Computed values

[r2SCAN meta-GGA] Sr2Ga3Ge [Fmmm]: formation energy from the elements = -0.6 eV/atom